| formula | case | theory | surface-normal KE of Ti (t = 10.56 fs) [eV] | surface-normal KE of Ti (t = 22.78 fs) [eV] | surface-normal KE of Ti (t = 36.54 fs) [eV] | surface-normal KE of Ti (t = 49.93 fs) [eV] | surface-normal KE of Ti (t = 69.58 fs) [eV] | surface-normal KE of Ti (t = 92.04 fs) [eV] |
|---|---|---|---|---|---|---|---|---|
| bare TiN(100) modified by O replacing N (11.2 per square nanometre) | recoil ejection of Ti from the surface, single recoil event of 5.955 eV, Ti knocked outward at 0° to the surface normal, starting 0.88 Å below the highest atom, 5 Ti-O bonds to the substrate, 0.71 nm² supercell at 0 K | r2SCAN molecular dynamics | 5.22 | 4.28 | 3.13 | 2.30 | 1.54 | 0.98 |